DFT results

At the DFT (r2SCAN) level, Sr2Pt2Cu intermetallic (space group Immm, #71) shows a mean Bader charge on strontium atoms of 1.34 e, a mean Bader charge on platinum atoms of -1.25 e and a mean Bader charge on copper atoms of -0.18 e.

At the DFT (r2SCAN) level, MgHf2Ga9 intermetallic (space group P4/mmm, #123) shows a main component Vzz of the EFG tensor at Mg of 0.56 ×10²¹ V/m², an asymmetry parameter of the electric field gradient at Mg of 0.00, a Mg quadrupolar coupling constant CQ (absolute value) of 2.68 MHz, a position of the highest-frequency peak in the magnesium NQR spectrum of 0.804 MHz, a main component Vzz of the EFG tensor at Hf of -0.59 ×10²¹ V/m² and an asymmetry parameter of the electric field gradient at Hf of 0.00.

According to DFT (r2SCAN), the barium gold phosphide Ba6Au5P (space group Immm, #71) has a (ρλ)_max (worst transport axis) of 30.1 ×10⁻¹⁶ Ω m².

According to DFT (r2SCAN), Ni3Cu intermetallic (space group R-3m, #166) has an average volume per atom of 10.8 Å³/atom.

According to DFT (r2SCAN), AcCd intermetallic (space group Pm-3m, #221) has a shortest Ac–Cd bond length of 3.53 Å.

According to DFT (r2SCAN), the gadolinium copper oxide GdCuO3 (space group R-3c, #167) has a mean Bader charge on gadolinium atoms of 2.18 e, a mean Bader charge on copper atoms of 1.42 e and a mean Bader charge on oxygen atoms of -1.20 e.

At the DFT (r2SCAN) level, the 99Ru Mössbauer spectrum of Sc4Ru5Sn intermetallic (space group P4/mmm, #123) shows an average isomer shift relative to Ru metal of -0.27 mm/s.

According to DFT (r2SCAN), magnesium aluminate (MgAl2O4) (space group R3m, #160) has a calculated smallest direct gap of 5.66 eV.